Crystal & System & Method & Remark & Ground-state q$_{Bader}$(Al) [e] & net Bader charge of the core-ionized aluminum atom, core-hole charge included [e] \\
\hline
bare alpha-Al$_2$O$_3$ (0001) & surface Al atom (bonded to 3 O, and to C of the adsorbate; 0.4 Å above the adsorbate-free surface's top heavy atom) beside intact adsorbed ZnEt2, 0.73 nm⁻² coverage & r2SCAN on r2SCAN+rVV10 geometries & at best metastable, as a reacted form is lower & 2.46 & 2.83 \\